Computed values

[r2SCAN+rVV10] free-standing (-111) slab of monoclinic (P21/c) HfO2 with 6 cation layers, with 2 H2O taken up on each face, doped with 1 Si for Hf per 44 Å² cell, dopants in the middle layers (remark: not checked against measurements; sensitive to the arrangement of H): magnitude of the change in the vacuum-level step ΔE_vac due to doping = 0.06 eV
[LDA on r2SCAN+rVV10 geometries] a free-standing (101) film of 6 cation layers cut from tetragonal (P42/nmc) ZrO2, indexed on a 3.6 × 3.6 × 5.2 Å cell, with 2 H2O taken up on each face, doped with 1 Ti for Zr per 45 Å² cell, dopants in the middle layers (remark: not checked against measurements; sensitive to the arrangement of H): magnitude of the change in the vacuum-level step ΔE_vac due to doping = 0.02 eV